1. TiO2:La (rutile, 2 La_Ti + 1 V_O in 8 f.u.), film orientation: (001), biaxial strain: -2%, space group: P1, configuration: lowest in energy found: LDA (remark: not checked against measurements; the rutile cell is partly reconstructed) ΔE_strain relative to the unstrained structure 15.1 meV per formula unit, mean in-plane stress (positive for tension) -3.4 GPa
2. TiO2:Mg (rutile, 1 Mg_Ti + 1 V_O in 8 f.u.), lowest-energy configuration found, (001) film under +2% biaxial strain, space group Cm: r²SCAN+rVV10 (remark: not checked against measurements) ΔE_strain relative to the unstrained structure 23.2 meV per formula unit, mean in-plane stress (positive for tension) 5.5 GPa
3. rutile TiO2 with 1 Ti replaced by Zr in a supercell of 8 formula units, (110) thin film, +2% in-plane biaxial strain, Cm symmetry: LDA (remark: not checked against measurements; for one orientation of the dopants; its symmetry isn't settled) ΔE_strain relative to the unstrained structure 32.4 meV per formula unit, mean in-plane stress (positive for tension) 7.6 GPa
4. rutile TiO2 with 1 Al for Ti and 1 Ta for Ti in 8 formula units, lowest arrangement found, (101) film clamped to the lattice of IrO2, space group P1: r²SCAN+rVV10 (remark: not checked against measurements; for one orientation of the dopants) ΔE_strain relative to the unstrained structure 8.7 meV per formula unit, mean in-plane stress (positive for tension) -3.0 GPa, in-plane film strain due to the basal lattice mismatch (positive if tensile) -2.33 %, in-plane strain ε_c imposed through lattice constant c (tensile > 0) 6.89 %
5. perovskite SrTiO3 with 1 Zr for Ti in 4 formula units, (110) film at +2% biaxial strain, space group P1: r²SCAN+rVV10 (remark: not checked against measurements; for one orientation of the dopants) ΔE_strain relative to the unstrained structure 39.5 meV per formula unit, mean in-plane stress (positive for tension) 5.2 GPa
6. perovskite-type SrTiO3, Cc phase, epitaxially strained in the (111) plane to match BaSnO3: r²SCAN+rVV10 (remark: not checked against measurements) ΔE_strain relative to the unstrained structure 350.6 meV per formula unit, mean in-plane stress (positive for tension) 14.2 GPa, epitaxial strain (biaxial, positive if tensile) 5.74 %
7. perovskite SrTiO3, (001) film at +3% biaxial strain, space group Ima2: LDA (remark: not checked against measurements) ΔE_strain relative to the unstrained structure 80.1 meV per formula unit, mean in-plane stress (positive for tension) 6.7 GPa
8. rutile TiO2, (111) film, 25% of the mismatch with RuO2 accommodated elastically, space group C2/m: r²SCAN+rVV10 (remark: not checked against measurements; its symmetry isn't settled) ΔE_strain relative to the unstrained structure 1.9 meV per formula unit, mean in-plane stress (positive for tension) -1.1 GPa, in-plane film strain due to the basal lattice mismatch (positive if tensile) -0.64 %, in-plane strain ε_c imposed through lattice constant c (tensile > 0) 1.32 %
9. anatase phase of TiO2, (100) film, +0.5% epitaxial strain, Imma phase: PBEsol (remark: not checked against measurements) ΔE_strain relative to the unstrained structure 1.6 meV per formula unit, mean in-plane stress (positive for tension) 1.4 GPa
10. Ca-substituted perovskite SrTiO3 (4 Ca on Sr sites per 8 formula units), one quasi-random cell, (001) film at -3% biaxial strain, space group P42mc: LDA (remark: not checked against measurements; the perovskite cell's tilts and polarity may come from its cation order; for one orientation of the dopants) ΔE_strain relative to the unstrained structure 95.0 meV per formula unit
11. MgO (rock salt), (001) epitaxial film at a biaxial misfit strain of +2%, I4/mmm phase: r²SCAN+rVV10 (remark: not checked against measurements) ΔE_strain relative to the unstrained structure 15.7 meV per formula unit, mean in-plane stress (positive for tension) 6.5 GPa
12. rutile TiO2 with 1 Ti replaced by Hf in a supercell of 8 formula units, (110) film coherently strained to RuO2, space group Cm: r²SCAN+rVV10 (remark: not checked against measurements; for one orientation of the dopants; its symmetry isn't settled) ΔE_strain relative to the unstrained structure 76.3 meV per formula unit, mean in-plane stress (positive for tension) 1.2 GPa, in-plane film strain due to the basal lattice mismatch (positive if tensile) -3.35 %, in-plane strain ε_c imposed through lattice constant c (tensile > 0) 4.00 %
13. perovskite-type SrZrO3, biaxially strained (001) film, ε = +2%, Pnma structure: r²SCAN+rVV10 (remark: not checked against measurements) ΔE_strain relative to the unstrained structure 52.0 meV per formula unit, mean in-plane stress (positive for tension) 6.1 GPa
14. TiO2:Y (rutile, 2 Y_Ti + 1 V_O in 8 f.u.), lowest-energy configuration found, (110) film under +2% biaxial strain, space group Imm2: r²SCAN+rVV10 (remark: not checked against measurements; for one orientation of the dopants) ΔE_strain relative to the unstrained structure 38.7 meV per formula unit, mean in-plane stress (positive for tension) 8.6 GPa
15. (La, Al) co-substituted perovskite SrTiO3 (1 La on Sr sites and 1 Al on Ti sites per 4 formula units), coherent epitaxial (001) film on LaNiO3, most stable of the arrangements tested, P2 structure: r²SCAN+rVV10 (remark: not checked against measurements; for one orientation of the dopants) ΔE_strain relative to the unstrained structure 18.1 meV per formula unit, mean in-plane stress (positive for tension) -4.3 GPa, epitaxial strain (biaxial, positive if tensile) -1.54 %
16. rutile TiO2 with 1 Ti replaced by Hf in a supercell of 8 formula units, coherent (110) epilayer on SnO2 substrate, SG P1: PBEsol (remark: not checked against measurements; functionals give different space groups; for one orientation of the dopants) ΔE_strain relative to the unstrained structure 211.1 meV per formula unit, mean in-plane stress (positive for tension) 13.9 GPa, in-plane film strain due to the basal lattice mismatch (positive if tensile) 2.98 %, in-plane strain ε_c imposed through lattice constant c (tensile > 0) 7.89 %
17. RP-phase Sr3Ti2O7, (001) epitaxial film at a biaxial misfit strain of -1%, I4/mmm phase: PBEsol (remark: not checked against measurements) ΔE_strain relative to the unstrained structure 30.8 meV per formula unit, mean in-plane stress (positive for tension) -3.3 GPa
18. rutile TiO2 with 2 Al for Ti and 1 O vacancy in 16 formula units, lowest arrangement found, (100) film at 0% biaxial strain, space group Fmm2: LDA (remark: not checked against measurements; functionals give different space groups) ΔE_strain relative to the unstrained structure 0.0 meV per formula unit, mean in-plane stress (positive for tension) 0.0 GPa
19. TiO2:Ga (rutile, 2 Ga_Ti + 1 V_O in 8 f.u.), coherent epitaxial (101) film on MoO2, most stable of the arrangements tested, P1 structure: r²SCAN+rVV10 (remark: not checked against measurements; for one orientation of the dopants) ΔE_strain relative to the unstrained structure 89.7 meV per formula unit, mean in-plane stress (positive for tension) 10.0 GPa, in-plane film strain due to the basal lattice mismatch (positive if tensile) 5.84 %, in-plane strain ε_c imposed through lattice constant c (tensile > 0) -6.49 %
20. perovskite SrTiO3 with 1 Ba for Sr in 4 formula units, (110) film at +2% biaxial strain, space group Pm: r²SCAN+rVV10 (remark: not checked against measurements; for one orientation of the dopants) ΔE_strain relative to the unstrained structure 44.2 meV per formula unit, mean in-plane stress (positive for tension) 5.6 GPa
21. perovskite-type NaTaO3, (001) epitaxial film at a biaxial misfit strain of +1%, P21/m phase: r²SCAN+rVV10 (remark: not checked against measurements) ΔE_strain relative to the unstrained structure 12.2 meV per formula unit, mean in-plane stress (positive for tension) 3.3 GPa
22. perovskite-type SrTiO3, coherent (001) epilayer on SrVO3 substrate, SG I4cm: LDA (remark: not checked against measurements) ΔE_strain relative to the unstrained structure 38.0 meV per formula unit, mean in-plane stress (positive for tension) -6.1 GPa, epitaxial strain (biaxial, positive if tensile) -2.01 %
23. TiO2:Al (rutile, 2 Al_Ti + 1 V_O in 16 f.u.), coherent epitaxial (101) film on RuO2, most stable of the arrangements tested, P1 structure: LDA (remark: not checked against measurements; the rutile cell can't hold a distortion that may lower it; for one orientation of the dopants) ΔE_strain relative to the unstrained structure 9.3 meV per formula unit, mean in-plane stress (positive for tension) -3.6 GPa, in-plane film strain due to the basal lattice mismatch (positive if tensile) -2.33 %, in-plane strain ε_c imposed through lattice constant c (tensile > 0) 5.67 %
24. rock-salt MgO, (001) film clamped to the lattice of NbN, space group I4/mmm: PBEsol (remark: not checked against measurements) ΔE_strain relative to the unstrained structure 54.3 meV per formula unit, mean in-plane stress (positive for tension) 10.4 GPa, epitaxial strain (biaxial, positive if tensile) 4.06 %